DFT results

| Formula | Symmetry | System | Theory | Result |
|---|---|---|---|---|
| NiAs-type MgTe | P63/mmc | +1.5% biaxial strain in the (0001) plane, other dimensions held | AM05 | E<sub>strain</sub> 4.042 meV per atom; mean in-plane stress σ<sub>∥</sub> (positive = tensile) 1.633 GPa |
| hexagonal Ca<sub>2</sub>AuCuP<sub>2</sub> (calcium gold copper phosphide) | P-6m2 | (10-10) biaxial strain, ε = +1% | HSE06 hybrid DFT | E<sub>strain</sub> 1.698 meV per atom; mean in-plane stress σ<sub>∥</sub> (positive = tensile) 1.321 GPa |
| alpha-GeTe | R3m | -2.4% biaxial strain in (10-10), no Poisson relaxation | DFT-LDA | E<sub>strain</sub> 12.76 meV per atom; mean in-plane stress σ<sub>∥</sub> (positive = tensile) -3.445 GPa |
| trigonal ordered Hf<sub>0.5</sub>Ti<sub>1.5</sub>SiC<sub>3</sub> | P3m1 | +1.5% biaxial strain in (0001), no Poisson relaxation | PET-OMat-S (machine-learned potential) | E<sub>strain</sub> 6.721 meV per atom; mean in-plane stress σ<sub>∥</sub> (positive = tensile) 5.441 GPa |
| rhombohedral CaSnO<sub>3</sub> (calcium tin oxide) | R-3 | +2% biaxial strain in (0001), no Poisson relaxation | DFT-LDA | E<sub>strain</sub> 12.19 meV per atom; mean in-plane stress σ<sub>∥</sub> (positive = tensile) 7.115 GPa |
| orthorhombic Ta<sub>2</sub>O<sub>5</sub> (tantalum oxide) | Pmmn | (001) biaxial strain, ε = -1% | r2SCAN+SOC | E<sub>strain</sub> 4.432 meV per atom; mean in-plane stress σ<sub>∥</sub> (positive = tensile) -5.108 GPa |
| orthorhombic GeSi<sub>5</sub> | Imm2 | -0.75% [010] uniaxial strain | DFT (PBEsol) | E<sub>strain</sub> 0.558 meV per atom; applied uniaxial stress (σ > 0 for tension) -1.172 GPa |
| CsCl-type FeSi | - | (110) biaxial strain, ε = +1% | DFT-LDA | E<sub>strain</sub> 2.685 meV per atom; mean in-plane stress σ<sub>∥</sub> (positive = tensile) 4.328 GPa |